r2SCAN+rVV10 gives a full inhibitor layer of aniline (bound by aniline → aniline*) on bare iridium(111) (1.59 nm² cell, 1.3 molecules per nm²) (remark: one more molecule would fit) a mean N–Ir bond distance between adsorbate and surface of 2.21 angstrom, a mean C–Ir bond distance between adsorbate and surface of 2.17 angstrom, a mean net Bader charge of the largest adsorbed fragment per molecule of -0.17 e and a Δμ per cell vs. the uninhibited surface (positive for positive end outward) of 1.81 e Å.